DFT results

## zircon-type HfSiO<sub>4</sub>, titanium-vacancy pair (Ti<sub>Hf</sub>–Va<sub>O</sub>), charge +2, atom: Ti with 7 O at 1.86 to 2.33 Å, part of the defect
DFT-r2SCAN results
ground-state partial charge on titanium from Bader analysis: 2.36 e

## Au in Fm-3m, titanium diffusion by exchange with a vacancy, substituting for Au, as a complex with a vacant Au site
DFT-r2SCAN results
Bader charge on Ti in the most stable configuration: 1.63 e
local magnetic moment on Ti in the most stable configuration: 0.73 μB
defect relaxation volume in the ground state: -7.8 Å3
minimum Ti-Au distance in the ground state: 2.84 Å